We ran HSE06 on Y3PSb2 in I4/mmm and found that its N(E) within ~0.2 eV of E_F is 0.081 states/eV per atom.
We ran PBEsol on a (100) slab of MnIr₂Co in I4̄m2 (7.3 Å film) (remark: doubtful) and found that its N(E) within ~0.2 eV of E_F is 1.252 states/eV per atom, its spin polarisation near the Fermi level is 2.40 % and its maximum site-projected spin moment is 3.384 μB.
When Mg₃Zr₄ in I4/mmm is calculated with PBEsol, the N(E) within ~0.2 eV of E_F is 0.710 states/eV per atom.
When a thin film exposing the (111) face of CmPd₃ (about 7 Å thick) is calculated with HSE06 (remark: not the ground state), the N(E) within ~0.2 eV of E_F is 0.223 states/eV per atom, the spin polarisation near the Fermi level is 16.10 % and the maximum site-projected spin moment is 6.835 μB.
When a (100) slab of TiNb₃C₂N₂ in I4/mmm (10.9 Å film) is calculated with r2SCAN, the N(E) within ~0.2 eV of E_F is 0.390 states/eV per atom.
When a (010) slab of SrFeN₂ in P2₁/c (15.3 Å film) is calculated with PBEsol, the N(E) within ~0.2 eV of E_F is 0.501 states/eV per atom.
When a (001) slab of Ir₈Rh₂Co in C2/m (11.6 Å film) is calculated with HISS, the N(E) within ~0.2 eV of E_F is 0.502 states/eV per atom, the spin polarisation near the Fermi level is -5.07 % and the maximum site-projected spin moment is 2.426 μB.
We ran r2SCAN on a (101) slab of Ti₅WRu₄ in P4/mmm (9.0 Å film) and found that its N(E) within ~0.2 eV of E_F is 0.575 states/eV per atom.
When Zr₂Zn₃ in Fdd2 is calculated with v2-sregTM, the N(E) within ~0.2 eV of E_F is 0.946 states/eV per atom.
We ran LDA on a (100) slab of WRhPt in Imm2 (6.8 Å film) and found that its N(E) within ~0.2 eV of E_F is 1.017 states/eV per atom.
We ran HISS on the (110) surface of half-Heusler MgPdSb in F-43m (19.9 Å film) and found that its N(E) within ~0.2 eV of E_F is 0.330 states/eV per atom.
When the (110) surface of In3Ga2Sn2 in C2/m (9.1 Å film) is calculated with PBEsol, the N(E) within ~0.2 eV of E_F is 0.411 states/eV per atom.